[r²SCAN+rVV10] clean Si(001)-2×1, strained by −3.0% in its plane, reaction SiH2Cl2(g) → SiHCl2* + H* (dissociative adsorption) at the two atoms of one dimer (bare Si and bare Si), 2.22 nm² cell: d(Si–Si) at the TS (bond formed) = 2.79 Å, TS distance between the H and Si atoms that become bonded = 1.65 Å, d(Si–H) at the TS (bond cleaved) = 1.64 Å, lower bound on the imaginary mode frequency at the first-order saddle point = 77 1/cm